First-principles data

compound & system & method & remark & result \\
\hline
α-cristobalite SiO2(101) with 4.9 single silanols per nm² & N atom (in C12H33N4Ti; bonded to 2 C and Ti; N-C 1.45 to 1.46 Å, N-Ti 1.90 Å; one of 2 alike) of reacted Ti(NEtMe)4 (turned into C12H33N4Ti (with H from the slab, on O)), coverage 0.61 per nm² & r²SCAN ΔSCF on r²SCAN+rVV10 geometries & its lab check passed, but had no case like this; other products may be lower & EB(N 1s) (adsorbate-free surface E_vac = 0, calibrated to one experimental line) 402.93 eV \\
Ru(0001) slab with an ordered (2×2) overlayer of O adatoms in threefold hcp positions (¼ monolayer) & N atom (in H3N2; bonded to H and N, and to 2 Ru of the surface) of the adsorbed product of the step N2H4 → NHNH2* + H* (N2H4 dissociates at a bond to H), coverage 0.99 per nm² & RPBE ΔSCF on r²SCAN+rVV10 geometries & the product may have lower forms & nitrogen 1s electron binding energy below the Fermi level after calibration against a single experimental peak 399.38 eV \\
β-Si3N4(0001) with 6.0 Si-H and 6.0 NH per nm² & surface N atom (bonded to 3 Si; level with the surface's top heavy atom; one of 3 alike) & PBEsol ΔSCF on r²SCAN+rVV10 geometries & its lab check passed, but had no case like this & N 1s binding energy (referenced to the vacuum level, calibrated to one measured line) 401.59 eV; N 1s core-level shift with respect to the substrate line -0.03 eV \\
hydroxylated m-HfO₂(1̄11) slab with 2.3 singly coordinated and 2.3 bridge-bonded OH groups per nm² of surface & N atom (in C6H16HfN2; bonded to 2 C and Hf, and to Hf of the surface) of the adsorbed product of the step O-H* + O-Hf(NEtMe)3* → (O)2Hf(NEtMe)2* + HNEtMe (earlier: Hf(NEtMe)4 binds at O-H and loses NEtMe as HNEtMe), coverage 0.76 per nm² & PBEsol ΔSCF on r²SCAN+rVV10 geometries & its lab check passed, but had no case like this; the product may have lower forms & EB(N 1s) (adsorbate-free surface E_vac = 0, calibrated to one experimental line) 402.69 eV \\